[r²SCAN] Al3 Y1 in P63/mmc, antisite yttrium on the aluminum sublattice: relaxation volume (288-site supercell) = 14.1 Å³, distance from the defect atom to the nearest Al atom = 2.97 Å, displacement of the Y defect atom from the center of its site = 0.42 Å, Bader charge of the Y defect atom = 1.13 e
[r²SCAN] wurtzite GaN in P63mc, Mg on Ga's site next to interstitial F, in its lowest form at each charge (remark: not checked against measurements): relaxation volume (charge -2, Fermi level at the valence band top) = 11.6 Å³, relaxation volume (charge -2, Fermi level at the conduction band bottom) = 0.1 Å³, slope of the formation energy with tensile biaxial strain in the (001) plane (charge -2, Fermi level at the valence band top) = -158 meV/%, slope of the formation energy with tensile strain under uniaxial stress along [100] (charge -2, Fermi level at the valence band top, minimum over orientations) = -59 meV/%, slope of the formation energy with tensile strain under uniaxial stress along [100] (charge -2, Fermi level at the valence band top, maximum over orientations) = -51 meV/%
[r²SCAN] carbon (C) in Fd-3m, cobalt interstitial defect, in the lowest-energy configuration along its migration path (remark: a rival form or path lies close; this method missed its lab check): relaxation volume (charge 0) = 16.3 Å³
[r²SCAN] 4H-silicon carbide, boron interstitial defect, ground-state configuration in each charge state (remark: not checked against measurements): relaxation volume (charge +3, Fermi level at the valence band top) = 2.0 Å³, relaxation volume (charge +3, Fermi level at the conduction band bottom) = 3.1 Å³, slope of the formation energy with tensile biaxial strain in the (001) plane (charge +3, Fermi level at the valence band top) = -161 meV/%, slope of the formation energy with tensile strain under uniaxial stress along [100] (charge +3, Fermi level at the valence band top) = -64 meV/%
[r²SCAN] dinickel silicide (Ni2Si) in Pnma, vacancy on the nickel sublattice, crystallographic site, multiplicity 4, oriented site-symmetry symbol .m., lowest-energy form of this kind found: relaxation volume (144-site supercell) = -4.3 Å³
[HSE06] c-silicon, arsenic on a lattice site neighboring a nitrogen interstitial defect, ground-state configuration in each charge state (remark: the pair may not be bound): relaxation volume (charge +2, Fermi level at the valence band top) = 8.2 Å³, relaxation volume (charge +2, Fermi level at the conduction band bottom) = 2.5 Å³, slope of the formation energy with tensile biaxial strain in the (001) plane (charge +2, Fermi level at the valence band top, minimum over orientations) = -154 meV/%, slope of the formation energy with tensile biaxial strain in the (001) plane (charge +2, Fermi level at the valence band top, maximum over orientations) = 112 meV/%, slope of the formation energy with tensile strain under uniaxial stress along [110] (charge +2, Fermi level at the valence band top, minimum over orientations) = -82 meV/%, slope of the formation energy with tensile strain under uniaxial stress along [110] (charge +2, Fermi level at the valence band top, maximum over orientations) = 131 meV/%
[DD-r2SCAN] β-Si3N4 in P63/m, interstitial Au, in its lowest form at each charge (remark: not checked against measurements): relaxation volume (charge +1, Fermi level at the valence band top) = 4.7 Å³, relaxation volume (charge +1, Fermi level at the conduction band bottom) = 7.0 Å³, slope of the formation energy with tensile biaxial strain in the (001) plane (charge +1, Fermi level at the valence band top) = -187 meV/%, slope of the formation energy with tensile strain under uniaxial stress along [100] (charge +1, Fermi level at the valence band top) = -54 meV/%
[PBEsol] theta-Al2O3 in C2/m, F on O's site next to a vacancy of O, in the lowest form on its migration path (remark: the pair may not be bound; a rival form or path lies close; not checked against measurements): relaxation volume (charge +3, Fermi level at the valence band top) = 4.0 Å³, relaxation volume (charge +3, Fermi level at the conduction band bottom) = 25.6 Å³
[HSE06] HfZrO4 in Pc, Cr on Hf's site, an ordered alloy, in its lowest form at each charge (remark: not checked against measurements): relaxation volume (charge -2, Fermi level at the valence band top) = 3.1 Å³, relaxation volume (charge -2, Fermi level at the conduction band bottom) = -0.4 Å³
[HSE06] HfO2 in Pca21, F on O's site next to a vacancy of O, in the lowest form on its migration path (remark: the pair may not be bound; a rival form or path lies close; not checked against measurements): relaxation volume (charge +3, Fermi level at the valence band top) = 2.5 Å³, relaxation volume (charge +3, Fermi level at the conduction band bottom) = 6.7 Å³
[HSE06] cubic yttrium oxide in Ia-3, nitrogen substitutional on oxygen neighboring a vacancy on the oxygen sublattice, ground-state configuration in each charge state (remark: not checked against measurements): relaxation volume (charge 0) = 3.7 Å³
[PBEsol] B2 ruthenium aluminide, iridium substitutional on ruthenium (remark: not checked against measurements): relaxation volume = 0.1 Å³, slope of the formation energy with tensile biaxial strain in the (001) plane = -2 meV/%, slope of the formation energy with tensile strain under uniaxial stress along [100] = -1 meV/%
[r²SCAN] Al1 Mo3 in Pm-3n, ruthenium substitutional on molybdenum: relaxation volume (216-site supercell) = -2.0 Å³, distance from the defect atom to the nearest Mo atom = 2.49 Å, Bader charge of the Ru defect atom = -1.40 e
[DD-r2SCAN] argutite (germanium dioxide), silicon substitutional on germanium, ground-state configuration in each charge state (remark: not checked against measurements): relaxation volume (charge 0) = -4.4 Å³, slope of the formation energy with tensile biaxial strain in the (001) plane (charge 0) = 73 meV/%, slope of the formation energy with tensile strain under uniaxial stress along [100] (charge 0) = 19 meV/%
[r²SCAN] c-boron nitride, carbon interstitial defect, in the lowest-energy configuration along its migration path (remark: a rival form or path lies close; not checked against measurements): relaxation volume (charge 0) = 11.7 Å³
[r²SCAN] Al6 Re1 in Cmcm, vacancy on the aluminum sublattice, site of multiplicity 8 and site symmetry m..: relaxation volume (112-site supercell) = -3.5 Å³